Computed values

DFT-PBEsol gives the (100) face of LaPtGe₃ [P2/m] (17.0 Å film) a density of states within about 0.2 eV of the Fermi level of 0.408 states/eV per atom.
vdW-DF-cx predicts that the Mo(Ti) defect (site 1 of 3) in Ti₄CoCu₃ [P4mm] (1 in 16) has a density of states within about 0.4 eV of the Fermi level of 0.818 states/eV per atom.
DFT-r2SCAN gives the In(Pd) defect (next to 4 Ag and 8 Pd) in Pd₄Ag [C2/m] (1 in 28) a density of states within about 0.4 eV of the Fermi level of 1.244 states/eV per atom.
DFT-r2SCAN predicts that a neutral Mg interstitial in MgZr6Bi2 [P31m] (27-atom cell) has a density of states within about 0.4 eV of the Fermi level of 0.710 states/eV per atom.
r2SCAN+rVV10 gives Cu₂SnCl₆ [R-3] an energy of formation of -0.96 eV per atom.
DFT-PBEsol gives the Cu(Pd) defect (site 3 of 3) in PtPd₅GeSi₂ [Amm2] (1 in 20) a substitution energy of 0.70 eV.
DFT-HSE06 predicts that a neutral Pt vacancy in ZrPtSe2Te2 [P-3m1] (24-atom cell, from the pure elements) (remark: doubtful: it includes the strain energy of another functional's geometry) has a defect formation energy of 3.04 eV.
r2SCAN+D3(BJ) predicts that a neutral Te vacancy (site 1 of 2) in TiPt4Se8Te2 [P3m1] (45-atom cell) has a density of states within about 0.4 eV of the Fermi level of 0.305 states/eV per atom, a spin polarisation near the Fermi level of 9.11 %, a net spin moment of the cell of 0.300 μB and a largest spin moment on one atom of 0.113 μB.
DFT (LDA) gives the (11-20) face of YCuP [P-6m2] (5.8 Å film) (remark: doubtful: it includes the strain energy of another functional's geometry) a surface energy of 1.78 J/m².
r2SCAN+D3(BJ) gives an isolated sheet of ScSiSe₃ [R-3] (4 layers) a hole mass (harmonic mean over directions) of 4.695 m_e.
r2SCAN+rVV10 gives the (100) face of WCoPt₂ [I4/mmm] (5.7 Å film) (remark: doubtful) a density of states within about 0.2 eV of the Fermi level of 0.527 states/eV per atom and a spin polarisation near the Fermi level of -15.28 %.
DFT-PBEsol gives SrCuInS₃ [Cmcm] a calculated widest gap near the Fermi level of 0.582 eV and a calculated gap between filled and empty levels of 0.582 eV.
DFT-PBEsol gives Pd₅Ag₂Au₂Sn₃ [Imm2] a volume of 16.8 Å³ per atom.
DFT-PBEsol predicts that Y₄BS₃ [Cmmm] has a volume of 20.1 Å³ per atom.
DFT-r2SCAN gives the Ge(Mn) defect in L12 MnPt₃ [Pm-3m] (1 in 8) a density of states within about 0.4 eV of the Fermi level of 0.674 states/eV per atom, a spin polarisation near the Fermi level of 15.08 %, a net spin moment of the cell of 33.34 μB and a largest spin moment on one atom of 4.162 μB.
BEEF-vdW gives the Zr(Ti) defect (14-fold site) in Ti₅Si₄ [P4₁2₁2] (1 in 20) (remark: doubtful: it includes the strain energy of another functional's geometry) a substitution energy of 0.50 eV.
vdW-DF3-opt1 gives Pb substituting for As (4-fold site) in Ca2Cu4GeAs3 [C222] (1 in 9) (remark: doubtful: it includes the strain energy of another functional's geometry) a substitution energy of 1.02 eV.
rev-vdW-DF2 gives the Ag(Cu)⁰ defect in Ag₄Cu [I4/mmm] (25-atom cell, Cu-rich) (remark: doubtful: it includes the strain energy of another functional's geometry) a defect formation energy of -0.06 eV.
DFT-HSE06 gives the Vac(P)⁰ defect (next to 2 Al and 2 In) in In₂Al₃P₂As₃ [Cm] (30-atom cell) (remark: doubtful) a calculated widest gap near the Fermi level of 1.124 eV, a net spin moment of the cell of 0.000 μB and a largest spin moment on one atom of 0.000 μB.
SG4 gives Hf₂TiNi [P4/mmm] a density of states within about 0.2 eV of the Fermi level of 1.105 states/eV per atom and a mean Fermi velocity of 2.689 10⁵ m/s.
DFT-PBEsol predicts that the (10-10) face of PdRuF₆ [R-3] (4.3 Å film) has a work function of 7.20 eV.
HSEsol gives a (001)-oriented film of VPt₃ (about 9 Å thick ({0001} on the underlying hexagonal axes), with Rh for the outermost Pt) a calculated band gap of 0.00 eV.
DFT-PBEsol gives Cs₂BaThS₄ [P2/m] a calculated widest gap near the Fermi level of 2.052 eV and a calculated gap between filled and empty levels of 2.052 eV.
r2SCAN+D3(BJ) predicts that the As(Se) defect (site 2 of 2) in NbSe₂ [Cm] (1 in 24) has a substitution energy of 1.58 eV.